At the r2SCAN+D3(BJ) level, TiMoReS6 (space group Cm) (remark: without LO-TO splitting) shows a highest Γ-point phonon frequency of 431 cm-1.
According to DFT (r2SCAN), TaNbN (space group P4/nmm) (remark: without LO-TO splitting) has a highest Γ-point phonon frequency of 564 cm-1.
According to DFT (r2SCAN), BeZn5SSe5 (space group Pm) (under 0.5 GPa pressure) (remark: without LO-TO splitting) has a highest Γ-point phonon frequency of 478 cm-1.
According to Stillinger-Weber (force field), Cd3Zn2Se4Te (space group Cm) (under 6 GPa pressure) (remark: without LO-TO splitting) has a highest Γ-point phonon frequency of 335 cm-1.
At the DFT-PBEsol level, Cs2ZnF4 (space group I4/mmm) (remark: without LO-TO splitting) shows a highest Γ-point phonon frequency of 378 cm-1.
At the rVV10 level, H2SeCl (space group P1) (remark: without LO-TO splitting) shows a highest Γ-point phonon frequency of 2339 cm-1.
At the PET-OMat-S (machine-learned potential) level, HgCrF6 (space group R-3) (remark: without LO-TO splitting) shows a highest Γ-point phonon frequency of 609 cm-1.
At the DFT-PBEsol level, AuCu2SbS4 (space group I-42m) (remark: without LO-TO splitting) shows a highest Γ-point phonon frequency of 305 cm-1.